Crystal	Theory	Remark	Segregation energy relative to the most stable site in bulk Ir (negative = favourable) [eV]
P diffusion along the Σ5 (210)[001] symmetric tilt grain boundary in fcc Ir	DFT (PBEsol)	the same calculation in r2SCAN missed its lab check	-2.10